Computed values

Q: What does DFT-r2SCAN give for Cs2AgHgF6 (I4/mmm)?
A: The highest spin moment in any atom-centred sphere is 0.52 Bohr magnetons.

Task: estimate the DFT-r2SCAN result for PdCa2 (I4/mcm, #140).
Answer: imaginary part of the dielectric constant due to interband transitions at 3 eV 4.3 and imaginary part of the dielectric constant due to interband transitions at 5 eV 3.6